First-principles data

Crystal	Space group	Method	Volume [Å³/atom]
Ba2Ge2H	Pmmn	r2SCAN+rVV10	27.5
trigonal CaBe2P2 (calcium beryllium phosphide)	P-3m1	DFT (r2SCAN)	16.0